Relaxed structures from a DFT study of interstitial Zr at the Frank partial of vacancy type in Si (Fd-3m)

They can include metastable forms and reference structures, such as a clean host or a free molecule. Learned potentials proposed many of the starting structures, and made any amorphous part.

The defect in the dipole's cell (Si616Zr, charge +1, net moment 1 μB), relaxed in r2SCAN:
617
Lattice="21.269 -20.057 -2.2998 19.0102 20.057 1.6686 0 0 15.3992" pbc="T T T"
Si 31.877 -7.099 -0.558
Si 34.038 -6.05 -0.578
Si 34.052 -3.647 -0.598
Si 29.675 -3.296 -0.63
Si 36.286 -2.785 -0.616
Si 29.718 -10.621 -0.451
Si 22.995 -13.392 -0.36
Si 23.022 -11.041 -0.365
Si 25.25 -10.181 -0.391
Si 25.273 -7.825 -0.392
Si 20.737 -7.295 -0.361
Si 27.462 -6.846 -0.41
Si 20.728 -4.989 -0.354
Si 27.51 -4.48 -0.427
Si 22.928 -4.207 -0.377
Si 18.598 -1.134 -0.37
Si 18.439 -17.274 -0.337
Si 20.713 -16.524 -0.345
Si 20.74 -14.175 -0.34
Si 16.202 -13.296 -0.303
Si 16.208 -10.939 -0.295
Si 18.488 -10.331 -0.33
Si 18.498 -8.015 -0.338
Si 14.02 -6.876 -0.294
Si 14.037 -4.543 -0.33
Si 16.344 -4.168 -0.345
Si 22.735 -1.929 -0.308
Si 24.838 -1.098 -0.277
Si 11.761 -9.704 -0.197
Si 11.73 -7.318 -0.164
Si 24.773 1.173 -0.173
Si 7.358 -6.049 -0.085
Si 27.027 1.495 -0.077
Si 7.392 -3.633 -0.043
Si 9.662 -2.885 -0.048
Si 2.818 -0.382 0.043
Si 7.312 0.435 0.13
Si 9.548 -0.351 0.242
Si 30.74 0.598 1.063
Si 32.928 -0.387 1.223
Si 30.828 -4.056 1.348
Si 32.912 -2.851 1.322
Si 13.181 -1.368 1.275
Si 39.703 -0.379 1.306
Si 37.458 0.399 1.286
Si 30.647 3.062 1.342
Si 30.743 -6.434 1.385
Si 15.459 -1.139 1.431
Si 32.925 3.717 1.361
Si 32.94 6.121 1.406
Si 26.368 -13.276 1.538
Si 26.391 -10.905 1.527
Si 28.579 -9.927 1.485
Si 28.612 -7.552 1.485
Si 24.118 -7.151 1.54
Si 26.281 -3.878 1.527
Zr 28.582 -2.222 1.485
Si 15.433 1.125 1.529
Si 28.552 7.373 1.482
Si 28.521 9.757 1.516
Si 21.86 -17.29 1.577
Si 24.119 -16.497 1.57
Si 17.322 -14.115 1.615
Si 24.138 -14.136 1.562
Si 19.599 -13.42 1.59
Si 19.623 -11.081 1.591
Si 21.877 -10.319 1.565
Si 15.114 -10.084 1.639
Si 21.887 -7.983 1.563
Si 15.109 -7.742 1.626
Si 17.4 -7.237 1.592
Si 17.421 -4.94 1.581
Si 24.083 -4.815 1.557
Si 19.64 -4.222 1.575
Si 12.967 -3.654 1.594
Si 19.611 -1.917 1.565
Si 21.753 -1.14 1.624
Si 17.539 1.95 1.602
Si 26.247 4.595 1.641
Si 26.263 6.927 1.609
Si 21.8 10.362 1.647
Si 24.08 10.986 1.613
Si 24.094 13.347 1.623
Si 12.839 -10.629 1.712
Si 25.954 -1.506 1.708
Si 21.703 1.159 1.679
Si 17.358 4.228 1.677
Si 23.947 4.194 1.653
Si 12.776 4.413 1.738
Si 19.557 5.009 1.665
Si 19.548 7.315 1.673
Si 14.992 7.804 1.713
Si 21.785 8.044 1.651
Si 15.025 10.163 1.717
Si 17.251 11.042 1.686
Si 17.281 13.395 1.685
Si 19.536 14.187 1.663
Si 19.565 16.537 1.67
Si 21.837 17.292 1.661
Si 8.413 -6.99 1.823
Si 10.658 -6.364 1.786
Si 10.663 -3.947 1.835
Si 23.85 1.921 1.774
Si 12.805 6.789 1.754
Si 10.574 10.561 1.763
Si 3.977 -3.55 1.91
Si 6.248 -2.802 1.899
Si 27.647 0.283 1.856
Si 3.994 2.796 1.944
Si 10.694 3.139 1.933
Si 6.231 3.651 1.934
Si 6.24 6.043 1.909
Si 8.421 7.036 1.875
Si 6.195 -0.391 2.03
Si 3.957 0.404 1.98
Si 10.566 0.675 2.224
Si 29.759 -0.367 2.933
Si 12.607 -0.121 3.142
Si 34.056 -3.651 3.242
Si 36.288 -2.785 3.233
Si 36.321 -0.39 3.199
Si 34.09 0.421 3.151
Si 31.883 -7.099 3.322
Si 34.042 -6.053 3.268
Si 34.032 2.841 3.275
Si 36.304 3.577 3.264
Si 29.635 4.021 3.339
Si 31.875 7.043 3.35
Si 29.717 -10.618 3.412
Si 27.425 -6.905 3.402
Si 27.485 -4.562 3.44
Si 29.628 -3.529 3.373
Si 16.455 -1.9 3.377
Si 14.224 1.58 3.448
Si 29.627 6.43 3.388
Si 18.438 -17.276 3.514
Si 20.711 -16.528 3.505
Si 20.736 -14.18 3.511
Si 22.99 -13.401 3.49
Si 16.193 -13.31 3.549
Si 23.012 -11.055 3.487
Si 18.484 -10.337 3.522
Si 25.237 -10.206 3.457
Si 18.497 -8.019 3.514
Si 25.249 -7.861 3.459
Si 20.736 -7.297 3.496
Si 20.726 -4.991 3.499
Si 14.037 -4.544 3.52
Si 16.344 -4.168 3.506
Si 22.926 -4.211 3.507
Si 18.596 -1.134 3.481
Si 18.544 1.165 3.53
Si 25.174 7.785 3.54
Si 25.172 10.128 3.53
Si 27.445 10.681 3.459
Si 16.202 -10.949 3.556
Si 14.02 -6.876 3.556
Si 22.746 -1.931 3.558
Si 20.685 1.941 3.591
Si 27.331 3.695 3.559
Si 13.976 3.864 3.639
Si 20.652 4.247 3.586
Si 16.162 4.819 3.612
Si 22.869 4.967 3.578
Si 16.159 7.146 3.63
Si 22.888 7.266 3.571
Si 18.384 7.997 3.603
Si 18.403 10.329 3.606
Si 13.882 10.881 3.648
Si 20.656 11.101 3.578
Si 13.912 13.259 3.64
Si 20.682 13.439 3.582
Si 16.137 14.137 3.613
Si 22.958 14.144 3.557
Si 16.159 16.501 3.607
Si 18.416 17.301 3.598
Si 11.761 -9.704 3.655
Si 11.73 -7.319 3.686
Si 24.852 -1.109 3.685
Si 24.886 1.16 3.708
Si 11.669 7.479 3.692
Si 11.709 9.866 3.69
Si 7.358 -6.049 3.764
Si 7.392 -3.633 3.806
Si 9.662 -2.885 3.802
Si 9.561 6.313 3.802
Si 2.818 -0.382 3.894
Si 0.571 0.391 3.871
Si 27.188 1.387 3.858
Si 7.366 2.87 3.864
Si 9.549 3.884 3.851
Si 7.311 0.436 3.98
Si 9.547 -0.351 4.091
Si 30.768 0.442 4.977
Si 13.181 -1.368 5.124
Si 32.981 -0.414 5.052
Si 37.457 0.397 5.136
Si 32.936 -2.86 5.168
Si 39.703 -0.38 5.158
Si 30.635 2.96 5.234
Si 32.903 3.683 5.221
Si 28.575 -9.896 5.339
Si 28.606 -7.507 5.332
Si 30.746 -6.391 5.26
Si 30.812 -3.983 5.291
Si 15.46 -1.139 5.281
Si 32.929 6.097 5.258
Si 28.555 7.373 5.337
Si 21.861 -17.289 5.428
Si 24.12 -16.494 5.421
Si 24.14 -14.132 5.413
Si 19.597 -13.423 5.441
Si 26.37 -13.268 5.39
Si 19.621 -11.085 5.443
Si 26.394 -10.894 5.379
Si 21.875 -10.322 5.417
Si 21.892 -7.989 5.417
Si 17.397 -7.24 5.442
Si 24.118 -7.152 5.394
Si 17.419 -4.943 5.431
Si 24.126 -4.823 5.411
Si 19.637 -4.225 5.428
Si 26.32 -3.889 5.381
Si 12.967 -3.654 5.444
Si 19.606 -1.919 5.415
Si 15.432 1.126 5.377
Si 17.538 1.95 5.449
Si 28.522 9.757 5.367
Si 17.32 -14.12 5.466
Si 15.111 -10.089 5.489
Si 15.107 -7.746 5.476
Si 21.747 -1.145 5.48
Si 21.718 1.156 5.512
Si 17.358 4.228 5.526
Si 23.95 4.198 5.502
Si 26.254 4.578 5.484
Si 19.557 5.009 5.514
Si 26.268 6.914 5.453
Si 19.547 7.315 5.522
Si 21.785 8.043 5.499
Si 21.8 10.361 5.496
Si 17.25 11.043 5.535
Si 24.08 10.987 5.462
Si 24.094 13.347 5.473
Si 17.281 13.395 5.534
Si 19.535 14.188 5.512
Si 19.564 16.538 5.52
Si 21.837 17.292 5.511
Si 12.837 -10.637 5.562
Si 10.658 -6.364 5.636
Si 26.103 -1.597 5.567
Si 23.865 1.926 5.609
Si 12.775 4.414 5.588
Si 12.804 6.79 5.605
Si 14.991 7.804 5.563
Si 15.024 10.164 5.567
Si 10.575 10.562 5.631
Si 8.413 -6.99 5.673
Si 10.662 -3.947 5.685
Si 6.247 -2.801 5.748
Si 8.42 7.038 5.732
Si 3.977 -3.549 5.76
Si 3.957 0.405 5.831
Si 3.994 2.796 5.795
Si 10.693 3.139 5.782
Si 6.23 3.652 5.787
Si 6.24 6.044 5.763
Si 6.195 -0.39 5.88
Si 27.708 0.117 5.854
Si 10.565 0.676 6.072
Si 29.733 -0.671 6.798
Si 12.604 -0.12 6.99
Si 34.087 0.412 7.008
Si 34.04 -6.055 7.119
Si 34.059 -3.654 7.1
Si 29.593 -3.147 7.116
Si 36.29 -2.788 7.086
Si 36.321 -0.393 7.05
Si 34.035 2.829 7.128
Si 36.304 3.573 7.115
Si 31.879 -7.101 7.178
Si 16.456 -1.901 7.226
Si 29.623 3.998 7.192
Si 29.624 6.414 7.237
Si 31.87 7.033 7.2
Si 22.998 -13.388 7.341
Si 23.027 -11.036 7.337
Si 29.715 -10.611 7.259
Si 25.256 -10.168 7.309
Si 25.288 -7.809 7.311
Si 20.733 -7.301 7.345
Si 27.48 -6.809 7.274
Si 20.729 -4.994 7.348
Si 27.516 -4.431 7.287
Si 22.93 -4.22 7.341
Si 18.597 -1.135 7.331
Si 14.22 1.581 7.295
Si 27.444 10.681 7.309
Si 18.44 -17.275 7.365
Si 20.714 -16.524 7.356
Si 20.742 -14.174 7.361
Si 16.185 -13.318 7.398
Si 16.198 -10.956 7.406
Si 18.48 -10.341 7.372
Si 18.495 -8.023 7.364
Si 14.019 -6.877 7.406
Si 14.037 -4.545 7.37
Si 16.343 -4.169 7.356
Si 22.761 -1.939 7.401
Si 18.552 1.165 7.372
Si 20.696 1.939 7.428
Si 27.321 3.683 7.409
Si 20.653 4.245 7.433
Si 22.869 4.967 7.427
Si 22.888 7.265 7.419
Si 25.175 7.781 7.382
Si 25.172 10.125 7.376
Si 20.655 11.102 7.426
Si 20.682 13.44 7.431
Si 22.958 14.146 7.405
Si 18.416 17.301 7.448
Si 11.76 -9.708 7.503
Si 11.729 -7.321 7.535
Si 24.871 -1.121 7.473
Si 13.975 3.865 7.488
Si 16.161 4.82 7.46
Si 16.158 7.147 7.479
Si 11.671 7.474 7.547
Si 18.383 7.998 7.451
Si 11.713 9.859 7.549
Si 18.402 10.33 7.454
Si 13.884 10.881 7.499
Si 13.913 13.26 7.491
Si 16.138 14.137 7.464
Si 16.159 16.5 7.458
Si 7.357 -6.046 7.612
Si 24.845 1.148 7.557
Si 7.392 -3.631 7.656
Si 9.662 -2.884 7.652
Si 2.818 -0.382 7.745
Si 0.571 0.392 7.723
Si 27.122 1.388 7.71
Si 7.367 2.869 7.715
Si 9.549 3.883 7.702
Si 9.563 6.311 7.655
Si 7.312 0.436 7.832
Si 9.548 -0.35 7.942
Si 30.732 0.368 8.793
Si 32.966 -0.422 8.904
Si 30.743 -3.896 9.04
Si 32.918 -2.862 9.017
Si 13.179 -1.367 8.973
Si 39.702 -0.379 9.009
Si 37.455 0.398 8.988
Si 30.725 -6.333 9.083
Si 15.457 -1.139 9.127
Si 30.619 2.916 9.069
Si 32.888 3.662 9.068
Si 32.92 6.082 9.107
Si 26.371 -13.262 9.239
Si 26.398 -10.887 9.228
Si 28.579 -9.891 9.189
Si 28.619 -7.502 9.185
Si 24.124 -7.14 9.24
Si 26.315 -3.857 9.23
Si 15.432 1.125 9.22
Si 28.552 7.366 9.183
Si 28.521 9.752 9.215
Si 21.863 -17.287 9.278
Si 24.121 -16.492 9.27
Si 17.319 -14.12 9.315
Si 24.142 -14.129 9.262
Si 19.597 -13.422 9.29
Si 19.623 -11.083 9.291
Si 21.877 -10.317 9.265
Si 15.109 -10.091 9.338
Si 21.897 -7.985 9.264
Si 15.106 -7.747 9.325
Si 17.396 -7.241 9.291
Si 17.42 -4.944 9.281
Si 24.127 -4.812 9.255
Si 19.638 -4.227 9.276
Si 12.966 -3.653 9.293
Si 19.614 -1.921 9.263
Si 21.757 -1.149 9.322
Si 17.538 1.951 9.289
Si 23.945 4.188 9.349
Si 26.246 4.582 9.327
Si 26.263 6.916 9.3
Si 21.783 8.046 9.345
Si 21.799 10.364 9.344
Si 24.078 10.989 9.307
Si 24.093 13.349 9.32
Si 12.835 -10.638 9.41
Si 26.076 -1.568 9.406
Si 21.696 1.151 9.365
Si 17.357 4.229 9.373
Si 12.777 4.411 9.44
Si 19.555 5.01 9.36
Si 19.546 7.316 9.369
Si 14.992 7.804 9.414
Si 15.026 10.164 9.418
Si 17.252 11.043 9.386
Si 17.282 13.395 9.385
Si 19.536 14.187 9.363
Si 19.565 16.537 9.37
Si 21.838 17.292 9.361
Si 8.412 -6.987 9.52
Si 10.657 -6.364 9.484
Si 10.662 -3.947 9.534
Si 23.837 1.916 9.456
Si 12.807 6.786 9.458
Si 10.575 10.562 9.485
Si 3.977 -3.551 9.61
Si 6.247 -2.802 9.599
Si 3.995 2.797 9.645
Si 10.694 3.139 9.634
Si 6.231 3.653 9.637
Si 6.241 6.046 9.613
Si 8.419 7.043 9.58
Si 6.194 -0.39 9.731
Si 27.685 0.145 9.703
Si 3.957 0.405 9.682
Si 10.568 0.676 9.925
Si 29.705 -0.658 10.668
Si 12.61 -0.119 10.842
Si 34.059 -3.653 10.939
Si 29.584 -3.129 10.942
Si 36.289 -2.786 10.932
Si 36.312 -0.391 10.902
Si 34.075 0.411 10.857
Si 31.868 -7.069 11.002
Si 34.04 -6.05 10.969
Si 34.03 2.827 10.976
Si 36.301 3.572 10.964
Si 29.619 3.987 11.031
Si 31.867 7.03 11.047
Si 29.716 -10.605 11.108
Si 27.48 -6.801 11.119
Si 27.517 -4.422 11.126
Si 16.453 -1.901 11.073
Si 14.231 1.578 11.145
Si 29.622 6.408 11.081
Si 18.441 -17.273 11.213
Si 20.714 -16.523 11.204
Si 20.743 -14.173 11.209
Si 22.999 -13.386 11.189
Si 16.186 -13.316 11.247
Si 23.028 -11.034 11.185
Si 18.482 -10.339 11.22
Si 25.257 -10.164 11.157
Si 18.497 -8.021 11.213
Si 25.291 -7.805 11.156
Si 20.736 -7.298 11.192
Si 20.732 -4.992 11.197
Si 14.036 -4.544 11.219
Si 16.342 -4.169 11.204
Si 22.934 -4.216 11.189
Si 18.593 -1.134 11.173
Si 18.532 1.165 11.22
Si 25.169 7.792 11.224
Si 25.169 10.132 11.222
Si 27.442 10.686 11.153
Si 16.199 -10.954 11.254
Si 14.018 -6.876 11.254
Si 22.76 -1.936 11.253
Si 24.869 -1.114 11.327
Si 20.668 1.942 11.271
Si 27.313 3.703 11.254
Si 13.979 3.861 11.338
Si 20.647 4.248 11.28
Si 16.164 4.819 11.311
Si 22.862 4.972 11.268
Si 16.161 7.146 11.33
Si 22.883 7.269 11.265
Si 18.386 7.996 11.302
Si 18.404 10.328 11.305
Si 13.885 10.881 11.35
Si 20.656 11.101 11.277
Si 13.913 13.259 11.342
Si 20.682 13.439 11.282
Si 16.138 14.136 11.315
Si 22.959 14.144 11.256
Si 16.163 16.5 11.309
Si 18.418 17.301 11.299
Si 11.76 -9.704 11.351
Si 11.729 -7.318 11.384
Si 24.819 1.154 11.405
Si 11.672 7.474 11.398
Si 11.713 9.859 11.399
Si 7.358 -6.049 11.463
Si 7.392 -3.633 11.506
Si 9.662 -2.885 11.501
Si 27.089 1.418 11.549
Si 9.561 6.314 11.504
Si 2.817 -0.382 11.595
Si 0.569 0.393 11.573
Si 7.367 2.87 11.564
Si 9.549 3.885 11.552
Si 7.313 0.435 11.681
Si 9.548 -0.352 11.791
Si 30.716 0.367 12.667
Si 30.789 -3.913 12.822
Si 13.183 -1.367 12.824
Si 32.958 -0.413 12.763
Si 37.448 0.398 12.84
Si 30.728 -6.347 12.932
Si 32.941 -2.851 12.866
Si 39.697 -0.379 12.859
Si 30.617 2.925 12.916
Si 32.888 3.667 12.916
Si 28.575 -9.89 13.039
Si 28.609 -7.496 13.036
Si 15.462 -1.139 12.98
Si 32.921 6.086 12.956
Si 28.547 7.383 13.019
Si 21.862 -17.288 13.127
Si 24.12 -16.492 13.119
Si 24.141 -14.13 13.111
Si 19.599 -13.419 13.138
Si 26.37 -13.264 13.088
Si 19.625 -11.08 13.139
Si 26.395 -10.888 13.076
Si 21.879 -10.316 13.114
Si 21.898 -7.982 13.111
Si 17.397 -7.239 13.139
Si 24.127 -7.139 13.087
Si 17.418 -4.942 13.129
Si 24.137 -4.809 13.101
Si 19.636 -4.224 13.122
Si 26.331 -3.853 13.076
Si 12.967 -3.653 13.143
Si 19.6 -1.919 13.109
Si 15.436 1.125 13.078
Si 26.256 6.94 13.142
Si 28.519 9.763 13.059
Si 17.322 -14.115 13.163
Si 15.112 -10.085 13.186
Si 15.107 -7.743 13.173
Si 26.106 -1.559 13.245
Si 21.738 -1.142 13.16
Si 21.665 1.159 13.206
Si 17.543 1.95 13.15
Si 17.359 4.228 13.225
Si 23.936 4.207 13.195
Si 26.235 4.614 13.163
Si 19.557 5.008 13.213
Si 19.548 7.314 13.222
Si 21.785 8.042 13.198
Si 21.8 10.361 13.196
Si 17.253 11.042 13.236
Si 24.08 10.986 13.16
Si 24.094 13.346 13.172
Si 17.282 13.394 13.236
Si 19.536 14.188 13.213
Si 19.566 16.538 13.221
Si 21.838 17.292 13.211
Si 12.837 -10.63 13.258
Si 10.658 -6.364 13.335
Si 23.795 1.938 13.285
Si 12.779 4.407 13.288
Si 12.81 6.781 13.305
Si 14.994 7.803 13.264
Si 15.027 10.164 13.268
Si 10.57 10.582 13.323
Si 8.413 -6.99 13.372
Si 10.663 -3.947 13.384
Si 6.248 -2.802 13.448
Si 8.42 7.047 13.431
Si 3.978 -3.551 13.46
Si 27.677 0.197 13.527
Si 3.958 0.405 13.53
Si 3.995 2.798 13.495
Si 10.695 3.136 13.481
Si 6.231 3.655 13.486
Si 6.241 6.048 13.461
Si 6.195 -0.391 13.579
Si 10.567 0.674 13.772
Si 29.667 -0.565 14.577
Si 12.608 -0.121 14.692
Si 34.07 0.414 14.718
Si 36.308 -0.391 14.756
Si 34.035 2.836 14.823
Si 36.306 3.576 14.811
Si 16.456 -1.9 14.927
Si 29.613 4.04 14.855
Si 29.617 6.443 14.917
Si 31.87 7.042 14.893
Si 14.226 1.579 14.998
Si 27.444 10.682 15.007
Si 18.546 1.166 15.082
Si 20.688 1.941 15.141
Si 27.303 3.767 15.09
Si 20.65 4.247 15.135
Si 22.866 4.968 15.128
Si 22.887 7.267 15.121
Si 25.173 7.786 15.085
Si 25.171 10.128 15.078
Si 20.657 11.1 15.127
Si 20.683 13.439 15.132
Si 22.959 14.143 15.106
Si 18.415 17.301 15.148
Si 13.977 3.862 15.189
Si 16.164 4.818 15.161
Si 16.161 7.145 15.18
Si 11.672 7.474 15.238
Si 18.386 7.996 15.153
Si 11.713 9.86 15.233
Si 18.404 10.328 15.156
Si 13.884 10.882 15.198
Si 13.91 13.262 15.192
Si 16.137 14.137 15.164
Si 16.159 16.501 15.158
Si 9.564 6.309 15.349
Si 0.572 0.393 15.42
Si 7.367 2.868 15.412
Si 9.55 3.881 15.399
